First-principles data

Compound & Functional & Remark & E^f[D^0] at the Mo-rich limit, with solid In as the In reservoir [eV] & E^f[D^0] at the S-rich limit, with solid In as the In reservoir [eV] \\
\hline
In on S's site in free-standing monolayer 2H-MoS2 & HSE & a lower bound, as the guest's own compounds aren't counted; not checked against measurements & 1.43 & 2.90 \\